1. Ti1.25Sc3.75Si3 [P63/mcm], random mixed crystal: r2SCAN cell volume per atom 18.4 Å3/atom
2. wolframite-type scandium niobate(0 0 1) slab, outermost layer O, subsurface O and ScNb: r2SCAN surface relaxation Δz of the outer O atoms (relative to the slab center, outward positive) -0.13 Å
3. CsSmSiS4 [P212121], Sm vacancy (V_Sm): HSE06 (remark: 4f levels left out) trap level Et − Ev (1+/2+) 0.12 eV, trap depth Ec − Et (1+/2+) 3.70 eV, trap level Et − Ev (1-/1+) 1.07 eV, trap depth Ec − Et (1-/1+) 2.75 eV, trap level Et − Ev (3-/1-) 2.28 eV, trap depth Ec − Et (3-/1-) 1.54 eV
4. Zr3GeO8 [I-42m]: r2SCAN Ge–O nearest-neighbor distance 1.78 Å, Zr–O nearest-neighbor distance 2.05 Å